First-principles data

LDA gives an iridium-on-tellurium substitution (IrTe) (6-fold site) in rhombohedral Te4O9 (space group R-3, rhombohedral) (on 1 of 16 sublattice sites) (remark: doubtful: it includes the strain energy of another functional's geometry) a substitution energy of 2.4 eV. PBEsol gives a neutral rhodium-on-iridium antisite defect (RhIr) (site 1 of 2) in orthorhombic Y2Ir4RhB4 (space group Fmmm, orthorhombic) (33-atom supercell) a density of states within about 0.4 eV of the Fermi level of 0.280 states/eV per atom. MS1 gives the (110) surface of tetragonal MoCo2Al (space group P4/mmm, tetragonal) (film thickness 3.8 Å) a computed band gap of 0.0 eV. LDA gives the (100) surface of tetragonal TaIrZn2 (space group I-4m2, tetragonal) (film thickness 10.4 Å) a work function of 5.0 eV. PBEsol gives a mercury-on-aluminum substitution (HgAl) in monoclinic Au5Ag5Al2 (space group C2/m, monoclinic) (on 1 of 6 sublattice sites) a substitution energy of 0.8 eV. PBEsol predicts that a (001) film of Mg5TiIr6 (around 13 Å thick, {110} surface in the parent cubic setting, substitutional In on the outermost Mg sites) has a mean distance to the nearest neighbour of 2.619 Å, a height between the outermost atoms of 11.66 Å and a distance from a replaced site to the nearest atom of the rest of the film of 2.685 Å. r²SCAN gives Hf5Fe4Ga (space group P4/mmm) (remark: doubtful) a bulk modulus of 88 GPa. r2SCAN+D3(BJ)-ATM+SOC predicts that cubic Nb3Sn has a density of states within about 0.4 eV of the Fermi level of 1.097 states/eV per atom.